Computed values

A defect pair of H in an interstitial position and Al incorporated on the Zr sublattice in ordered Hf0.5Zr0.5O2 [Pc] (spin-polarized, total moment 1 μB at charge state +1 and 0 μB at charge state 0) was studied in r²SCAN + one-dimensional multiphonon theory with HSE06 coupling (remark: the same atoms are lower as another defect; one charge would lose its carrier to a band; the host also self-traps holes; from an extrapolated curve; such values missed their lab check badly, and real capture can be far faster), where its direct multiphonon capture cross-section at 300 K (hole capture at charge 0) equals 5.4e-21 cm².